First-principles data

amorphous SiO2 with 4.1 OH per nm², reaction [C2H5O]* + MoO2Cl2 → Cl* + [C2H5O]MoO2Cl at a full inhibitor layer of ethanol (bound by EtOH + OH* → C2H5O* + H2O; 3.4 per nm²), less one molecule per cell,, 1.45 nm² cell
functional: r²SCAN+rVV10
remark: one patch of a glass that a learned potential made; the slab has a lower form
Bader charge on the reacting Si atom in the transition state: 3.30 e
Bader charge on the reacting O atom in the transition state: -1.32 e
Bader charge on the reacting Mo atom in the transition state: 2.54 e
Bader charge on the reacting Cl atom in the transition state: -0.65 e